Calculated properties

| Compound | Symmetry | System | observed | Functional | Remark | Result |
|---|---|---|---|---|---|---|
| murdochite (PbCu6O8) | - | - | density 6.1 g/cm³ (murdochite, calculated from unit cell, X-ray) | r2SCAN+U+rVV10 | - | calculated density 6.04 g/cc; decomposition energy ΔE_d (compound minus competing phases) 42 meV atom⁻¹ |
| Ca3Ag4Au3 | I4/mmm, no. 139 | - | - | r²SCAN | - | calculated density 8.06 g/cc; decomposition energy ΔE_d (compound minus competing phases) 146 meV atom⁻¹; atomisation energy per atom 3.18 eV/atom; density of states at the Fermi level 0.35 per eV per atom |
| NaFe5O8 | P4332, no. 212 | transition: Curie | - | HSE06 fit to orders, Monte Carlo | - | T_C (HSE06, energy mapping) 731 K |
| CoPd5Te4 | I222, no. 23 | - | - | r²SCAN | - | E_form -0.28 eV/atom |
| Tm2B31C4 | P-3m1, no. 164 | - | - | r²SCAN | 4f moments left out | maximum local moment m_max 0.27 μB; saturation magnetic polarisation J_s 0.00 T; Fermi-level spin polarization magnitude 0.00 %; energy by which FM order is favored over the best competing order -11 meV per magnetic atom |
| SrMg3In | Pnma, no. 62 | - | - | r²SCAN | - | calculated density 3.19 g/cc; decomposition energy ΔE_d (compound minus competing phases) 67 meV atom⁻¹; atomisation energy per atom 2.06 eV/atom; density of states at the Fermi level 0.58 per eV per atom |
| SrCuIn5 | P4mm, no. 99 | - | - | r²SCAN | - | volume per atom 25.6 Å3/atom |
| NdTi5Sb | R3m | - | - | r²SCAN | - | E_form -0.16 eV/atom |
| Bi2Fe2O5 | P-3 | - | - | r2SCAN+U+rVV10 | - | net magnetization 0.00 μB per atom |
| Co20Ni3B6 | Fm-3m, no. 225 | - | - | r²SCAN | - | calculated E_g 0.00 eV |
| LiMgGeNbO6 | R3, no. 146 | - | - | PBEsol | - | calculated density 4.86 g/cc; decomposition energy ΔE_d (compound minus competing phases) 58 meV atom⁻¹ |
| LaCr3 | P21/m, no. 11 | - | - | r²SCAN | - | maximum local moment m_max 3.12 μB; saturation magnetic polarisation J_s 0.00 T; Fermi-level spin polarization magnitude 0.00 % |